amorphous InGaZnO4 surface with OH at an areal density of 6.9 nm⁻², Si atom (bonded to 2 N and 2 C) of intact adsorbed SiMe2(NMe2)2, surface coverage 0.86 nm⁻²
functional: r2SCAN on r2SCAN+rVV10 geometries
remark: one small patch, and a learned potential made the glass; the surface is metastable, as it has a lower form; a bond of the surface opens
Bader charge of Si (ground state): 2.90 e
Bader charge of Si (with the core hole, counting its charge): 2.33 e
adsorbate's gain of Bader electrons with the core hole (which overstates the charge transfer): 0.12

TS of the ligand exchange Ga(CH3)3(g) + TiCl4(g) → Ga(CH3)2Cl(g) + Ti(CH3)Cl3(g), step 1 of the 2-step singlet mechanism
functional: ωB97X-D3(BJ)
Ti-C distance (bond that the reaction forms): 2.60 Å
Ti-C Mayer bond order (bond that the reaction forms): 0.37